Simulation summary

Within MACE-MPA-0 (machine-learned potential), LaNaO6Sn2 (P4/mmm) (remark: without LO-TO splitting) is found to have a highest optical phonon frequency at Γ of 732 cm-1.
Within DFT-PBEsol, CCr2N (P-6m2) (+2.4% biaxial strain in the (10-10) plane) is found to have a length of lattice vector c of 10.56 Å, a crystallographic density Dx of 6.563 g/cm3, a mean NN distance of 2.015 Å, a shortest Cr nearest-neighbour distance of 1.992 Å, a first-shell Cr bond distance (max.) of 2.056 Å and an εzz (z normal to the (10-10) plane) of -1.222 %.